First-principles data

With r2SCAN+rVV10, we obtain for Cs3AgAu3 [Cmcm] a theoretical Eg of 0.00 eV.

With hybrid DFT (HSE06), we obtain for Ag₂CdSiSeS₃ [Cm] a theoretical Eg of 1.84 eV.